Boltzmann equation in r2SCAN+U, with Mo's mass set to 27 gives MoBO3 (R-3c) (temperature: 300, mass of: Mo, mass: 27.0) (remark: without scattering by spins) a b-axis κL at room temperature (r2SCAN+U, phonon BTE, one element's mass altered) of 48.91 W/m·K and a phonon thermal conductivity in the c direction at room temperature from the BTE with r2SCAN+U force constants and an artificial mass for one element of 51.64 W/m·K. Boltzmann equation in r2SCAN+rVV10 gives CaSn4Se5 (I4/m) (temperature: 300) a r2SCAN BTE mode-averaged phonon linewidth normalized by frequency at room temperature of 11.28 %. r²SCAN gives hexagonal Ca2Y6SbSe7 (P63/mmc) a ΔEf of -1.99 eV per atom. r2SCAN+U predicts that a (010) slab of orthorhombic LiNiAsO4 (Pnma) has an E_surf of 0.82 J/m^2. r²SCAN gives a (011) slab of orthorhombic La12Ni5Bi (Immm) (ISPIN = 1) a work function of 2.85 eV. r²SCAN predicts that monoclinic CuHgInTe3 (P21) has a Λ50 at room temperature (phonon BTE, r2SCAN) of 61.6 nm, an isotopically pure average lattice thermal conductivity at room temperature (r2SCAN, BTE) of 1.18 W/m·K and a proportion of the scattering of heat-conducting phonons due to four-phonon processes at room temperature with the r²SCAN meta-GGA of 23 %. r2SCAN+rVV10 gives tetragonal LiSc2Al5 (I4/mmm) a D_calc of 2.79 g/cm³, an energy relative to competing phases of 40 meV per atom, a cohesive energy of the solid of 4.01 eV per atom and a density of states at the Fermi level of 0.36 per eV per atom. HSE06 predicts that Si7P8 (C2/m) has a calculated min. direct gap of 1.27 eV, a D_calc of 1.86 g/cm³ and an energy relative to competing phases of 31 meV per atom.